First-principles data

Within DFT (PBEsol), Ba2CdB6O12 (space group R-3) (on the lattice of Ba2CoB6O12) is found to have an avg. NN distance rNN of 1.523 Å and an avg. NN distance at the Cd site (6 neighbors) of 2.267 Å.
the calcium cadmium oxide CaCdO2 (space group P4/mmm) (+3.6% biaxial strain in the (001) plane, other dimensions held) was studied in DFT (PBE), where its avg. NN distance rNN equals 2.397 Å, its shortest O–X distance (X in the first shell) equals 2.397 Å and its largest O–ligand distance in the first coordination shell equals 2.489 Å.
Within DFT (PBEsol), Sc2CS (space group P3m1) (remark: doubtful) is found to have an avg. NN distance rNN of 2.195 Å and a cell parameter along the c axis of 6.338 Å.
Within DFT (r2SCAN), the cadmium gallium aluminum selenide CdGaAlSe4 (space group I-4) (on the lattice of ZnGaAlSe4) is found to have an avg. NN distance rNN of 2.412 Å and an avg. NN distance at the Cd site (4 neighbors) of 2.603 Å.
the W-Mo compound WMo2 (space group Fmmm) (+4.5% uniaxial strain along [001], other dimensions held) was studied in DFT (PBEsol), where its avg. NN distance rNN equals 2.718 Å, its shortest Mo–X distance (X in the first shell) equals 2.718 Å and its largest Mo–ligand distance in the first coordination shell equals 2.799 Å.
Within DFT (PBE), L12 Fe3Ga (-2.4% uniaxial strain along [001], other dimensions held) is found to have an avg. NN distance rNN of 2.554 Å, a shortest Ga–X distance (X in the first shell) of 2.554 Å and a largest Ga–ligand distance in the first coordination shell of 2.585 Å.
Y2TaNbO8 (space group P-4m2) (-1.5% biaxial strain in the (100) plane, other dimensions held) was studied in DFT (PBEsol), where its avg. NN distance rNN equals 1.992 Å, its shortest O–X distance (X in the first shell) equals 1.941 Å and its largest O–ligand distance in the first coordination shell equals 2.125 Å.
the Ru-Ni compound RuNi (space group P4/mmm) (+4.5% shear strain between [001] and [100]) was studied in DFT (r2SCAN), where its avg. NN distance rNN equals 2.534 Å, its shortest Ni–X distance (X in the first shell) equals 2.534 Å and its largest Ni–ligand distance in the first coordination shell equals 2.616 Å.
scandium oxide (Sc2O3) (space group Pbcn) (on the lattice of Y2O3) was studied in DFT (r2SCAN), where its avg. NN distance rNN equals 2.136 Å and its avg. NN distance at the Sc site (6 neighbors) equals 2.281 Å.
Within DFT (PBE), Al2PAs (space group R3m) (on the lattice of Al2PSb) is found to have an avg. NN distance rNN of 2.515 Å and an avg. NN distance at the As site (4 neighbors) of 2.566 Å.
HfTa4C5 (space group C2/m) (-2.4% uniaxial strain along [010], other dimensions held) was studied in DFT (PBEsol), where its avg. NN distance rNN equals 2.202 Å, its shortest Hf–X distance (X in the first shell) equals 2.238 Å and its largest Hf–ligand distance in the first coordination shell equals 2.257 Å.
Within DFT (PBEsol), VCrB7C (space group Pm) (+2.25% biaxial strain in the (001) plane, other dimensions held) is found to have an avg. NN distance rNN of 1.798 Å, a shortest C–X distance (X in the first shell) of 1.690 Å and a largest C–ligand distance in the first coordination shell of 1.818 Å.
Within DFT (PBE), Sr2SbTaO6 (space group I4/m) (on the lattice of Ca2SbTaO6) is found to have an avg. NN distance rNN of 2.120 Å and an avg. NN distance at the Sr site (4 neighbors) of 2.554 Å.
Mg3CuO4 (space group Pm-3m) (+1% biaxial strain in the (001) plane, other dimensions held) was studied in DFT (r2SCAN), where its avg. NN distance rNN equals 2.096 Å, its shortest Cu–X distance (X in the first shell) equals 2.096 Å and its largest Cu–ligand distance in the first coordination shell equals 2.117 Å.
Within DFT (PBEsol), the nickel cadmium selenide Ni3Cd3Se4 (space group Pm) (on the lattice of Ni3Cd3Te4) is found to have an avg. NN distance rNN of 2.429 Å and an average first-shell bond length around the Se site of 2.660 Å.
Within DFT (PBE), PdNiGeSi (space group Pmn2_1) (+1.5% shear strain between [100] and [010]) is found to have an avg. NN distance rNN of 2.389 Å, a shortest Si–X distance (X in the first shell) of 2.352 Å and a largest Si–ligand distance in the first coordination shell of 2.842 Å.
Within DFT (PBEsol), Ge2Sb2SeTe4 (space group Cm) (+1.6% biaxial strain in the (001) plane, other dimensions held) is found to have an avg. NN distance rNN of 2.794 Å, a shortest Sb–X distance (X in the first shell) of 2.902 Å and a largest Sb–ligand distance in the first coordination shell of 3.157 Å.
W2TeO9 (space group Cmmm) (+1.5% shear strain between [001] and [010]) was studied in DFT (PBE), where its avg. NN distance rNN equals 1.917 Å, its shortest W–X distance (X in the first shell) equals 1.915 Å and its largest W–ligand distance in the first coordination shell equals 1.920 Å.
Within DFT (PBEsol), the Mg-Ag-In-Sn compound MgAgInSn (space group F-43m) (on the lattice of MgAgHgSn) is found to have an avg. NN distance rNN of 3.015 Å and an avg. NN distance at the In site (8 neighbors) of 3.015 Å.
Within DFT (PBE), MgCdGe2O6 (space group R3) (on the lattice of MgCdSn2O6) is found to have an avg. NN distance rNN of 2.051 Å and an avg. NN distance at the Ge site (6 neighbors) of 2.017 Å.
HZO (HfZrO4) (space group I4_1/a) (+1.5% uniaxial strain along [001], other dimensions held) was studied in DFT (r2SCAN), where its avg. NN distance rNN equals 2.047 Å, its shortest O–X distance (X in the first shell) equals 2.041 Å and its largest O–ligand distance in the first coordination shell equals 2.079 Å.
A nanosheet of indium gallium selenide InGaSe2 (+0.8% uniaxial strain along a shortest lattice vector) was studied in DFT (PBE), where its avg. NN distance rNN equals 2.591 Å, its distance between the outermost atomic planes equals 5.114 Å, its shortest Se–X distance (X in the first shell) equals 2.539 Å, its largest Se–ligand distance in the first coordination shell equals 2.646 Å and its transverse in-plane strain ε_trans equals -0.207 %.
CuPt-ordered Ga2PAs (+1.5% biaxial strain in the (11-20) plane, other dimensions held) was studied in DFT (PBEsol), where its avg. NN distance rNN equals 2.402 Å, its shortest As–X distance (X in the first shell) equals 2.439 Å and its largest As–ligand distance in the first coordination shell equals 2.479 Å.
A sheet of TaSnS4 (+3% biaxial strain in its plane) was studied in DFT (PBEsol), where its avg. NN distance rNN equals 2.490 Å, its distance between the outermost atomic planes equals 2.775 Å, its shortest Ta–X distance (X in the first shell) equals 2.446 Å and its largest Ta–ligand distance in the first coordination shell equals 2.490 Å.